crystal & space group & case & functional & remark & result \\
\hline
HfZr2Pt4Sb4 (hafnium zirconium platinum antimonide) & I-42m & - & r2SCAN & - & calculated energy gap 1.1 eV \\
BaHgSn2Cl8 (barium mercury tin chloride) & P-1 & - & r2SCAN+rVV10 & - & nearest-neighbour Hg–Cl distance 2.33 Å; nearest-neighbour Sn–Cl distance 2.58 Å; nearest-neighbour Ba–Cl distance 3.01 Å \\
PrCr2B6 (praseodymium chromium boride) & Immm & - & r2SCAN & - & cell volume per atom 10 Å3/atom \\
HfTeSe4 & C2/m & - & r2SCAN+rVV10 & - & bulk modulus divided by modulus of rigidity 1.49; speed of longitudinal sound waves 3.07 km/s; transverse acoustic velocity 1.83 km/s; average speed of sound 2.02 km/s; Debye temperature 201 K; κph,min 0.42 W m-1 K-1 \\
Fe-Ni-Pt compound Fe4Ni5Pt & C2/m & - & r2SCAN & - & avg. Bader charge (Fe) 0.45 e; avg. Bader charge (Ni) -0.16 e; avg. Bader charge (Pt) -0.99 e \\
Gd4O4Se3 & Amm2 & - & r2SCAN & - & me*[100] 0.087 m_e; electron effective mass along [010] 1.6 m_e; me*[001] 3.7 m_e \\
Cs3CrBr6 (cesium chromium bromide) & P2_1/c & - & r2SCAN+U+rVV10 & - & largest magnetic moment from the spin density integrated over an atomic sphere 2.91 μB; splitting between spin-up and spin-down bands averaged over the top 1 eV of filled states 0.007 eV; average spin splitting within 1 eV above the conduction band minimum 0.017 eV; altermagnetic stabilisation energy, min E_other − min EAM -0.1 meV per magnetic atom \\
V4AlSn & P4/mmm & - & r2SCAN & - & Fermi-level density of states g(EF) in the presence of SOC 0.93 per eV per atom \\
Rb3Sc3ZrSe8 & R-3m & - & r2SCAN+rVV10 & - & Rb 4p orbital occupancy per atom 6.0; occupied Rb 4p band centre relative to the VBM -11.01 eV; Sc 3d orbital occupancy per atom 1.6; Zr 4d orbital occupancy per atom 2.6; Se 4p orbital occupancy per atom 4.9; occupied Se 4p band centre relative to the VBM -2.08 eV \\
BaSrNiO4 (barium strontium nickel oxide) & I4mm & - & r2SCAN+U & - & unscreened Drude ħω_p 2.06 eV; lowest bare plasma energy over all polarisations 1.24 eV; absorptance averaged over the solar spectrum in the opaque limit 71 %; fraction of daylight transmitted by a 10-nm-thick film 67 %; width of the photon-energy range with hyperbolic dispersion 0.06 eV; average interband ε₂ between 800 and 2500 nm 5.4 \\
KSbSeS & P-1 & 121Sb Mössbauer spectrum & r2SCAN+rVV10 & - & Sb Mössbauer shift δ (w.r.t. InSb) -4.34 mm/s; signed quadrupole coupling constant (QCC) of Sb 10.11 mm/s; Sb-site Vzz -23.1 ×10²¹ V/m²; electric field gradient asymmetry η at the antimony nucleus 0.75 \\
Ca-Pt-In compound CaPt3In6 & P2_1/m & - & r2SCAN & - & formation energy -0.6 eV/atom \\
La-Zr-Pt compound LaZrPt & P4/nmm & - & r2SCAN & - & ρλ along the worst axis 14.4 ×10⁻¹⁶ Ω m² \\
LiCuP4O12 & Cc & - & r2SCAN & - & nearest-neighbour P–O distance 1.46 Å; nearest-neighbour Cu–O distance 1.84 Å; nearest-neighbour Li–O distance 1.90 Å \\
MgPdPt4Sb & P4/mmm & - & r2SCAN & metallic, and in good metals electrons carry most of the heat & electronic thermal conductivity LσT at 300 K (Wiedemann–Franz) 72 W m-1 K-1; bulk modulus divided by modulus of rigidity 2.62; speed of longitudinal sound waves 4.33 km/s; transverse acoustic velocity 2.17 km/s; average speed of sound 2.44 km/s; Debye temperature 283 K; κph,min 0.73 W m-1 K-1 \\
GdI & R-3m & - & HSE06 & - & calculated energy gap 0.0 eV \\
Mg-Ga-Bi compound Mg3GaBi2 & C2/m & - & r2SCAN+rVV10 & - & ρλ along the worst axis 35.1 ×10⁻¹⁶ Ω m² \\
Hf-Mn-Ru compound Hf4MnRu3 & P4/mmm & - & r2SCAN & - & absolute local spin moment on Mn including SOC 0.54 μB; net μ_spin (SOC) 0.29 μB per formula unit \\
CeZnPO & R-3m & - & r2SCAN & - & P 3p orbital occupancy per atom 4.5; occupied P 3p band centre relative to the VBM -3.52 eV; O 2p orbital occupancy per atom 4.7; occupied O 2p band centre relative to the VBM -4.79 eV \\
La2Co3NiAs4 & P-4m2 & - & r2SCAN & - & calculated energy gap 0.0 eV \\
C9H16O & P31 & - & r2SCAN+rVV10 & - & formation energy -0.2 eV/atom \\
Ni-Pt-Cu compound Ni4Pt4Cu & I4/mmm & - & r2SCAN & - & Ni 3d PDOS at EF (states/eV/Ni atom) 1.11; Pt 5d PDOS at EF (states/eV/Pt atom) 0.73; Cu 3d PDOS at EF (states/eV/Cu atom) 0.27 \\
La2PdInO6 (lanthanum palladium indium oxide) & P2_1/c & - & r2SCAN & - & La-site Vzz -10.9 ×10²¹ V/m²; electric field gradient asymmetry η at the lanthanum nucleus 0.20; magnitude of CQ(La) 54.5 MHz; max. NQR freq. (La) 11.6 MHz; In-site Vzz -10.8 ×10²¹ V/m²; electric field gradient asymmetry η at the indium nucleus 0.68 \\
Ba2Sr(AsO4)2 & R-3m & - & r2SCAN & - & calculated energy gap 5.2 eV \\